DFT results

With r2SCAN+rVV10, we obtain for tungstenite (WS2) (space group No. 194) a density of 7.567 g/cm³, a mean nearest-neighbour distance of 2.409 Å, a lattice parameter along the a axis of 3.173 Å, a cell parameter along the c axis of 12.48 Å and a mean distance d_avg of the 3 nearest atoms from the S site of 2.409 Å. Experimentally, it has a density of 7.6 g/cm³ (hexagonal, 298 K) and a = 3.16, c = 12.3 Å (C7).